Computed values

crystal & symmetry & case & method & remark & result \\
\hline
Sn in place of one Zr atom 4.3 Å below the Si-terminated ZrSi2(021) surface & - & axes c < a < b & BEEF-vdW on rescaled rev-vdW-DF2 geometries & the same calculation in rev-vdW-DF2 missed its lab check on pure metals & energy to substitute tin for zirconium, with solid α-tin and solid zirconium as reservoirs 5.27 eV \\
HfO₂ + 6.25 at.% Sn (cation basis), orthorhombic Pbca, antipolar & - & clamped to the polar phase's (001) plane at +2% biaxial strain, in its own lowest orientation, one quasi-random Hf30Sn2O64 cell & DFT-LDA & not checked against measurements & smallest pseudocubic lattice constant 4.871 angstrom; second-longest pseudocubic lattice parameter 5.077 angstrom; pseudocubic long-axis length 5.290 angstrom \\
parallel bilayer of MoSi₂N₄ sliding from AbBcBbA BcCaCcB to AbBcBbA CaAbAaC stacking & - & at +4% biaxial strain, sites lettered from the bottom, anions in capitals & optB86b-vdW & not checked against measurements & line energy of a shear domain wall in the Frenkel-Kontorova model 1.670 eV/nm; tensile domain wall energy γDW from the Frenkel-Kontorova model 2.668 eV/nm; width of a tensile domain wall in the Frenkel–Kontorova model 9.77 nm \\
monolayer AlSe (GaSe type) on monolayer HfSe₂, antiparallel-stacked, AbC BaaB & - & sites lettered from the bottom, anions in capitals, strained to a common lattice & HSE06 on r2SCAN+rVV10 geometries & not checked against measurements & E_VBM(Γ) − E_vac (top side) -6.096 eV; wavefunction weight on layer 1 from the bottom at the valence band edge Ev 100 %; wavefunction weight on layer 2 from the bottom at the valence band edge Ev 0.00 %; E_CBM(M) − E_vac (top side) -4.835 eV; wavefunction weight on layer 1 from the bottom at the conduction band edge Ec 100 %; wavefunction weight on layer 2 from the bottom at the conduction band edge Ec 0.00 % \\
amorphous InGaZnO4 with 6.9 OH per nm² & - & band of the Ga-O stretch of OH bonded to Ga and Mo (one mode per cell) at the reacting site before the step O-MoO2Cl* + H2O → O-MoO2(OH)* + HCl (earlier: MoO2Cl2 binds at O-H and loses Cl as HCl), 1.2 nm² cell & r2SCAN+rVV10 & such values missed their lab check in r2SCAN+rVV10; one small patch, and a learned potential made the glass & harm. freq. 587 cm⁻¹; harmonic frequency of the deuterated isotopologue (D replacing H) 558 cm⁻¹ \\
reaction Zn(iPr-amd)(C2H5)* → Zn(iPr-amd)* + C2H5* on Co(0001) & - & iPr-amd: N,N'-diisopropylacetamidinate & optB88-vdW//rev-vdW-DF2 & the same calculation in rev-vdW-DF2 missed its lab check & activation energy (Ea) relative to the adsorbed reactant state 0.50 eV; transition-state energy referenced to the vapour-phase reactant -1.88 eV \\
beta-gallium sesquioxide & C2/m & C–H complex (C_O–Hᵢ), on the O site with 3 Ga neighbours at a mean 1.91 Å, net spin 0 μB at charge +3 and 1 μB at charge +2, in a metastable form at charge +3 & HSE & it has rearranged away from the named sites; one charge is never the lowest (negative U); the host also self-traps holes; such barriers missed their lab check, and real ones can be far lower & classical barrier for hole capture at charge state +2 (configuration-coordinate diagram) 0.02 eV; Eb (Marcus), hole capture, q = +2 0.02 eV \\
Cu(CH3N(CH2)CH2CH(CH3)O)(dmap) adsorbed on Al/Cu-terminated θ-CuAl2(101) & - & dmap: 1-dimethylamino-2-propoxide & RPBE//rev-vdW-DF2 & the same calculation in rev-vdW-DF2 missed its lab check; the surface itself rearranges; some starts fell apart, so it may be short-lived & formation energy referenced to solid Cu and gas-phase CH₄, NH₃, H₂O and H₂ 11.56 eV \\
Si dangling bond (backed by one Ge, one O and one Si) near the interface of HfO₂/SiO₂ on Si₀.₅Ge₀.₅(001) strained to Si & - & 0.7 Å into the Si0.5Ge0.5 from interface 1, the upper (001) face of Si0.5Ge0.5 against SiO2, total charge 0, reaction: Si-H → bare Si + H in a nearby bond & HSE06 + transition-state theory with a kT/h prefactor & one path at one site in one model; this method missed its lab check & base-10 logarithm of the zero-point-corrected forward rate in s⁻¹ at 125 °C -26.1; base-10 logarithm of the zero-point-corrected forward rate in s⁻¹ at 400 °C -9.9; log10(k_reverse [s⁻¹]) at 125 °C, incl. ZPE 2.9; log10(k_reverse [s⁻¹]) at 400 °C, incl. ZPE 7.2 \\
interstitial Rh in amorphous Zr₂Al₂O₇ & - & charge -1, Fermi level at mid-gap, mean over cells' lowest sites & HSE06 on r2SCAN geometries & not checked against measurements; a learned potential made the glass & E_sol vs. isolated Rh atom -0.80 eV \\
amorphous Hf₂Si₂O₅N₂ network & - & reaction Si-O + HBr → Si-Br + H-O of one molecule with one Si-O bond, at one 1.61 Å bond picked for a low transition state, with the attacked Si bonded to 3 O and 1 N, and the leaving O to 2 Si at an angle of 176° to the bond & PBE0-D3(BJ) on r2SCAN+rVV10 geometries & barely checked against measurements; a learned potential made the glass; other bonds change too; probably about 0.2 eV too low, to judge by coupled cluster on molecules; the search is unsure in glasses with a metal; includes the molecule's move from another atom, where it may react more easily; the attacked bond doesn't fully break & activation barrier ΔE‡ referenced to the molecule's most stable precursor state at the bond 0.62 eV \\
wurtzite gallium mononitride & - & In–Mn complex (In_Ga–Mn_Ga), charge +2, spin 1, about C1 symmetry, nucleus: Ga with 4 N at 1.92 to 2.05 Å, 3.21 Å from the atom with the most spin & HSE & the isotropic part lacks core polarization & A_iso(⁶⁹Ga) 25.3 MHz; ⁶⁹Ga anisotropic hyperfine parameter b (A∥ = a + 2b) 1.87 MHz \\
bulk crystalline CuCl₂ & C2/m & etch reaction CuCl2(s) + CNCH3(g) → CuCl2(CNCH3)(g) & RPBE//r2SCAN+rVV10 & only r2SCAN+rVV10 has a lab check's verdict & total reaction energy per atom removed -0.48 eV \\
Ta & Im-3m & dissolved Ca & optB86b-vdW on r2SCAN geometries & the same calculation in r2SCAN missed its lab check on differences between solutes; may not be converged with the cell's size; this route is in doubt & equilibrium Ea for diffusion via vacancies, from the ground-state site 3.12 eV \\
a single Ni adatom on Pt(111) under 1.5% of biaxial tension & - & - & transition-state theory on PBEsol & not checked against measurements & rate constant k_hop(25 °C) per path, easiest direction 1.6e+08 s⁻¹; rate constant k_hop(100 °C) per path, easiest direction 1.2e+09 s⁻¹; rate constant k_hop(250 °C) per path, easiest direction 1.2e+10 s⁻¹; rate constant k_hop(400 °C) per path, easiest direction 4.2e+10 s⁻¹ \\
SiH₂Cl on Ru/Si-terminated RuSi(110) (CsCl type) with 12.3 O/nm² precoverage & - & 0.97 nm² cell & RPBE//rev-vdW-DF2 & the same calculation in rev-vdW-DF2 missed its lab check on clean surfaces; the surface itself rearranges; the layer rearranges into a lower form than its reference; the search may have missed a lower arrangement of the layer; may include a further rebuilding of the surface & energy of formation from SiH₄(g), HCl(g) and H₂(g) -0.05 eV; change in adsorption energy relative to the clean surface (positive = weaker binding) 1.46 eV \\
the reaction Ru(C6H6)(chd)* → Ru(cyclo[CH2CHCHCHCHCH])(C6H6)* + H* on Ru(10-15) precovered with 5.9 O per nm² & - & 1.69 nm² cell, chd: 1,3-cyclohexadiene & r2SCAN+rVV10//rev-vdW-DF2 & the same calculation in rev-vdW-DF2 missed its lab check on clean surfaces' barriers; the barrier may be far too high, as the path may not begin at the reactant's lowest pose; the layer rearranges into a higher form than its reference, and a lower one may exist; the search may have missed a lower arrangement of the layer; the barrier may be too low, as DFT didn't follow the whole path & transition-state energy referenced to the vapour-phase reactant -3.03 eV \\
the reaction CH3NCH* → CH3NC* + H* on Ni(111) & - & - & optB88-vdW//rev-vdW-DF2 & not checked against measurements & surface reaction energy ΔE, each adsorbate in its own cell -0.19 eV \\
the reaction HCOOH* + F* → HCOO* + HF* on Mo(321) precovered with 10.8 F per nm² & - & 1.11 nm² cell & rev-vdW-DF2 & this method missed its lab check on clean surfaces' barriers; it binds differently on the clean surface & change in apparent activation energy relative to the clean surface, both measured from the gas phase 2.36 eV \\
reaction Al(CH₃)₃* → Al(CH₃)₂* + CH₃* on Al/Rh-terminated RhAl(110) precovered with 11.9 F per nm² & - & 1.01 nm² cell & rev-vdW-DF2 & this method missed its lab check on clean surfaces' barriers; the layer has a lower arrangement that the search missed; the saddle has no imaginary mode on a rigid slab; the surface itself rearranges; counts from the reactant's rearranged layer; may include a further rebuilding of the surface & transition-state energy referenced to the vapour-phase reactant -1.86 eV \\
TiN(111), with a full layer of O in the places of the next N, and H on one O in three & - & Hf atom (in C8H27HfN4; bonded to 4 N, and to O of the surface) of reacted Hf(NMe2)4 (turned into C8H27HfN4 (with H3 from the slab, on O)), coverage 0.62 per nm² & RPBE ΔSCF on r2SCAN+rVV10 geometries & not checked against measurements; an idealized termination; other products may be lower; less sure for a transition metal in a compound & ΔBE Hf 4f7/2 + φ (ref. Hf bonded to 4 N in gaseous Hf(NMe2)4, φ of the adsorbate-free surface) 0.20 eV \\
interstitial H in amorphous In-Ga-Mg oxide (In:Ga:Mg = 1:1:1) & - & 154-atom sample no. 2 & r²SCAN & a learned potential made the glass; the activation energy is too high, to judge by measurements on In-Ga-Zn oxides & long-range migration enthalpy Em from the ground-state site, q = +1 1.03 eV \\
amorphous SiO₂ functionalized with 2.1 trimethylsilyloxy and 2.1 OH groups per nm² & - & recoil ejection of H from the surface, kick along the outward normal to the H atom, which has 1 H-O bond to the surface and lies 3.80 Å below the highest atom, 1.45 nm² cell at 0 K, one trajectory after a recoil of 8.55 eV & r2SCAN molecular dynamics & a learned potential made the glass & potential energy change at 1.36 fs 1.09 eV; potential energy change at 2.89 fs 3.32 eV; potential energy change at 4.75 fs 4.96 eV; potential energy change at 6.94 fs 5.58 eV; potential energy change at 9.31 fs 5.80 eV; potential energy change at 12.18 fs 5.78 eV \\
luzonite Ga₀.₇₅Al₀.₂₅As & P4̄3m & Mn replacing Al (Mn_Al), an ordered alloy & HSE & this method missed its lab check & highest stable charge q 0.00 e; minimum stable charge state -1 e \\